Compound  Space group  Theory  Result
Li<sub>2</sub>MnSbSe<sub>4</sub>  P2/m  r2SCAN  mean atoms-in-molecules (AIM) charge on Li 0.90 e; mean atoms-in-molecules (AIM) charge on Mn 1.21 e; mean atoms-in-molecules (AIM) charge on Sb 1.14 e; mean atoms-in-molecules (AIM) charge on Se -1.04 e
YMnGa2  Cmcm  r2SCAN  mean atoms-in-molecules (AIM) charge on Y 1.59 e; mean atoms-in-molecules (AIM) charge on Mn 0.06 e; mean atoms-in-molecules (AIM) charge on Ga -0.82 e